Computed values

According to transition-state theory on r2SCAN+rVV10 (no better than guessing on published processes), the initial uptake of tricarbonyl(trimethylenemethane)ruthenium after the inhibitor CF3COOH (100 Pa; a full layer wherever it stays) on bare TiN(100) versus amorphous SiO2 with 4.1 OH per nm² (precursor at 10 Pa) (remark: this method missed its lab check on sticking probabilities; first steps on ideal surfaces, not a film's selectivity; one patch of a glass that a learned potential made; the limits are for a further step that takes 1 s or no time; the reference surface relaxed to a lower form; the slab has a lower form; this approach missed its lab check on selectivity; uptake on TiN(100) may be too low) has a lower limit of lg(r_TiN(100)/r_SiO2) at 250 °C of -51.2 and an upper bound on log10(r_TiN(100)/r_SiO2) at 250 °C of -49.7.